| compound | space group | functional | result |
|---|---|---|---|
| triclinic C₅H₇CdCl₂N₃O₃ | #2 | r²SCAN+rVV10 | mean phonon frequency (Cd) 108 cm-1; mean phonon frequency (C) 910 cm-1; mean phonon frequency (O) 456 cm-1; mean phonon frequency (N) 736 cm-1; mean phonon frequency (H) 1663 cm-1; mean phonon frequency (Cl) 151 cm-1 |
| monoclinic AuSbO₃ | #12 | DFT (r2SCAN) | mean phonon frequency 351 cm-1; Debye temperature of the mean phonon frequency 673 K; widest phonon gap 86 cm-1; zero point energy 65.2 meV/atom; isochoric specific heat at 298 K 0.258 J/(g K) |
| monoclinic LiCoF₄ | #14 | r²SCAN+U | mean phonon frequency (Li) 318 cm-1; mean phonon frequency (Co) 277 cm-1; mean phonon frequency (F) 303 cm-1 |
| hexagonal NbCrSi | #189 | DFT (r2SCAN) | mean phonon frequency (Nb) 179 cm-1; mean phonon frequency (Cr) 234 cm-1; mean phonon frequency (Si) 351 cm-1 |